Task: estimate the r2SCAN+U result for CoBr₂ (space group I-42d).
Answer: magnetic moment 0.00 μB/atom

Task: estimate the PBE result for CsAgCl₃ (space group I4/mmm).
Answer: computed band gap 0.00 eV

Task: estimate the r2SCANh result for CrMoO₃ (space group R-3).
Answer: largest atomic moment 2.37 μB and magnetisation 0.00 T

Q: What does r2SCAN give for YFeN₂ (space group P4/mmm)?
A: The computed band gap is 0.00 eV.